First-principles data

mBEEF gives Y2MnS4 (Fd-3m) (+3% uniaxial strain parallel to [001]) a net spin moment of 0.71 μB/atom.
DFT-LDA predicts that W2VS5Te (P3m1) has a calculated band gap E_g of 0.00 eV.
AK13 predicts that Cu2CoCrO4 (P-3m1) (spins parallel) has a largest local spin magnetic moment μ_spin of 2.946 μ_B.
EV93 predicts that GaCuSO (R3m) has a direction-averaged hole mass m_h (harmonic mean) of 0.819 m₀.
OFR2 predicts that Cr2Pt3Cu (P4/mmm) has a net spin moment of 0.27 μB/atom.
GGA-PBEsol gives Nb6CoRh (P-4m2) an E_f of -0.18 eV per atom.
r²SCAN gives B11 TiAg (P4/nmm) (+0.8% uniaxial strain along [110]) (remark: doubtful) an average Fermi velocity of 4.222 10⁵ m/s.
TASK predicts that CsBrCl2 (P63/mmc) (+3% biaxial strain in the (0001) plane) (remark: doubtful) has a direction-averaged hole mass m_h (harmonic mean) of 2.870 m₀.
MACE-MPA-0 (machine-learned potential) gives TiW2TaCo8 (P3m1) a volume per atom of 12.4 A^3/atom.
r²SCAN gives Fe4Ni2InGa (P-4m2) (constrained to the Fe4Ni2AlGa lattice) a net spin moment of 1.32 μB/atom.
Hartree-Fock predicts that Sn2BiSbTe5 (P1) (P1 atomic arrangement with 67% mixed pairs) (remark: doubtful: it includes the strain energy of another functional's geometry) has an energy relative to the Cm ordering of 24.32 meV per atom.
PET-OMat-S (machine-learned potential) predicts that TiAl5TaMn2 (Cm) has a volume per atom of 14.6 A^3/atom.
rev-vdW-DF2 predicts that LaTaO4 (Pbca) has a direction-averaged hole mass m_h (harmonic mean) of 2.207 m₀.
HSE predicts that Mn3FeGe2F12 (C2) (on the lattice of Mn3FeSn2F12) has a largest local spin magnetic moment μ_spin of 4.371 μ_B.
r2SCAN+rVV10 predicts that NiPtCu3 (Imm2) has a calculated band gap E_g of 0.00 eV.
SevenNet-0 (machine-learned potential) gives Be3HgZn3Te7 (R3m) a C44 of 11.73 GPa, a Hill-averaged Poisson ratio of 0.357, a longitudinal sound velocity v_l (polycrystalline) of 3.397 km/s, a polycrystalline transverse sound velocity of 1.600 km/s and a Debye temperature from elastic constants of 178.0 K.